zincblende InP [F-43m], pair made of a silicon-on-indium substitution and a magnesium-on-indium substitution, charge 0, Cs symmetry, local vibrational mode: the 2nd highest of 12 found about its light atoms
functional: r2SCAN
remark: further local modes may be missing
share of the mode's kinetic energy (on the defect's Si): 0.58
share of the mode's kinetic energy (on a P 2.31 Å from the defect's Si): 0.20
share of the mode's kinetic energy (on a P 2.32 Å from the defect's Si, the higher in share of 2 such): 0.09
share of the mode's kinetic energy (on a P 2.32 Å from the defect's Si, the lower in share of 2 such): 0.08
angle of the motion from a ⟨100⟩ direction (for the defect's Si): 23 degrees